Computed values

- tetragonal Sr<sub>3</sub>GeO<sub>5</sub> [P4/ncc], germanium self-interstitial (Ge<sub>i</sub>): r2SCAN with HSE06 band edges (remark: further charges may be stable) number of unpaired electrons in the +4 charge state 0.00, number of unpaired electrons in the +2 charge state 0.00, number of unpaired electrons in the 0 charge state 0.00, number of unpaired electrons in the -1 charge state 1, number of unpaired electrons in the -2 charge state 0.00
- orthorhombic Ag<sub>2</sub>GeTeS<sub>2</sub> [Imm2], nitrogen-for-sulfur substitution (N<sub>S</sub>): r2SCAN+rVV10 with HSE06 band edges number of unpaired electrons in the 0 charge state 1, number of unpaired electrons in the -1 charge state 0.00
- cubic Ag<sub>3</sub>TaS<sub>4</sub> [P-43m], tantalum on the silver site (Ta<sub>Ag</sub>): r2SCAN+rVV10 with HSE06 band edges number of unpaired electrons in the +1 charge state 1, number of unpaired electrons in the 0 charge state 0.00, number of unpaired electrons in the -1 charge state 1
- monoclinic SbO<sub>2</sub>F [Cc], chlorine-for-oxygen substitution (Cl<sub>O</sub>), position 4a, x/a = 0.07, y/b = 0.08, z/c = 0.75: r2SCAN with HSE06 band edges (remark: further charges may be stable) number of unpaired electrons in the +1 charge state 0.00, number of unpaired electrons in the 0 charge state 1
- tetragonal cadmium telluromolybdate [P-42<sub>1</sub>m], fluorine-for-oxygen substitution (F<sub>O</sub>), Wyckoff position 4e at (0.18, 0.68, 0.43): r2SCAN+rVV10 with HSE06 band edges (remark: further charges may be stable) number of unpaired electrons in the +1 charge state 0.00, number of unpaired electrons in the 0 charge state 1
- hexagonal cadmium(II) sulfide [P6<sub>3</sub>mc], nitrogen-for-sulfur substitution (N<sub>S</sub>), on the 2b lattice site, (x, y, z) = (1/3, 2/3, 0.96): r2SCAN+rVV10 with HSE06 band edges number of unpaired electrons in the +3 charge state 0.00, number of unpaired electrons in the +2 charge state 1, number of unpaired electrons in the +1 charge state 0.00, number of unpaired electrons in the 0 charge state 1, number of unpaired electrons in the -1 charge state 0.00
- anatase titania, nickel at an interstitial site (Ni<sub>i</sub>): r2SCAN with HSE06 band edges (remark: further charges may be stable) number of unpaired electrons in the +4 charge state 2, number of unpaired electrons in the +3 charge state 1, number of unpaired electrons in the +1 charge state 1
- orthorhombic CdZn<sub>4</sub>Te<sub>4</sub>Se [Imm2], vanadium-for-zinc substitution, crystallographic site 4d, (x, y, z) = (0, 0.4, 0.03): r2SCAN+rVV10 with HSE06 band edges number of unpaired electrons in the +1 charge state 2, number of unpaired electrons in the 0 charge state 3